{"formula": "Sn2PbGeSe4", "case": "sheet", "xc": "DFT (PBE)", "mean nearest-neighbour (NN) spacing [Å]": 2.696, "geometric thickness (center to center of the outermost atoms) [Å]": 2.905, "cell parameter a [Å]": 8.854, "b-axis length [Å]": 16.91, "average distance from Ge to its 3 nearest neighbors [Å]": 2.645, "average distance from Pb to its 3 nearest neighbors [Å]": 2.908}
{"formula": "lithium aluminium oxide(001) surface", "sg": "P4₁2₁2, No. 92", "case": "11.0 Å slab", "xc": "DFT (PBEsol)", "mean nearest-neighbour (NN) spacing [Å]": 1.772, "slab thickness between the outermost nuclei [Å]": 9.602, "separation of the closest pair of atoms [Å]": 1.671}
{"formula": "intermetallic YPtZn(110) surface", "sg": "I4mm, No. 107", "case": "9.9 Å slab", "xc": "DFT (PBEsol)", "mean nearest-neighbour (NN) spacing [Å]": 2.713, "slab thickness between the outermost nuclei [Å]": 7.747, "separation of the closest pair of atoms [Å]": 2.560}
{"formula": "AlInPSb(11-20) surface", "sg": "P3m1, No. 156", "case": "4.3 Å slab", "xc": "DFT (PBE)", "mean nearest-neighbour (NN) spacing [Å]": 2.463, "slab thickness between the outermost nuclei [Å]": 3.284, "separation of the closest pair of atoms [Å]": 2.317}